With HSE, we obtain for LaAs2 (P2_1/c) a calculated minimum direct band gap of 1.23 eV and a calculated energy gap including spin-orbit interaction of 0.39 eV.
With HSE, we obtain for CaSr2O3 (Fddd) a calculated minimum direct band gap of 4.89 eV.
Calculations on Be2Ge2AsP3 (C2) with HSE yield a calculated minimum direct band gap of 1.81 eV.
Calculations on CsPO3 (P2_1/c) with HSE yield a calculated minimum direct band gap of 7.13 eV.
With HSE, we obtain for Al4BaO7 (C2/c) a calculated minimum direct band gap of 5.41 eV.
As measured, ZrCaO3 (perovskite type, Pnma) has a density of 4.621 g/cm³ (X-ray cell volume). With r2SCAN0, we obtain for cubic perovskite ZrCaO3 a calculated minimum direct band gap of 6.52 eV, a calculated energy gap including spin-orbit interaction of 6.06 eV, a volumetric mass density of 4.35 g cm⁻³ and an energy above the convex hull of competing phases of 196 meV atom⁻¹.
Calculations on AlMgLiH6 (P321) with r2SCANh yield a calculated minimum direct band gap of 4.94 eV, a volumetric mass density of 1.35 g cm⁻³ and an energy above the convex hull of competing phases of -13 meV atom⁻¹.
With HSE, we obtain for Mg2CoH5 (P4/nmm) a calculated minimum direct band gap of 2.59 eV.
With HSE, we obtain for SnIn2ZnN4 (I-42m) a calculated minimum direct band gap of 0.80 eV and a calculated energy gap including spin-orbit interaction of 0.80 eV.
With HSE, we obtain for Mg2SnGeN4 (Pc) a calculated minimum direct band gap of 3.05 eV and a calculated energy gap including spin-orbit interaction of 3.05 eV.
Calculations on NbCaF6 (R-3m) with HSE yield a calculated minimum direct band gap of 2.36 eV.
With HSE, we obtain for InPO4·H2O (P-1) a calculated minimum direct band gap of 5.70 eV.
With r2SCANh, we obtain for KCu2TaSe4 (Ama2) a calculated minimum direct band gap of 2.54 eV, a volumetric mass density of 5.22 g cm⁻³ and an energy above the convex hull of competing phases of 0 meV atom⁻¹.
With HSE, we obtain for ordered MgTe0.75Se0.25 (Pm-3m) a calculated minimum direct band gap of 1.07 eV.
With r2SCAN+rVV10, we obtain for half-Heusler SnPtTi a calculated minimum direct band gap of 1.69 eV.
With HSE, we obtain for HgAg2GeTeSe3 (P1) a calculated minimum direct band gap of 0.89 eV and a calculated energy gap including spin-orbit interaction of 0.77 eV.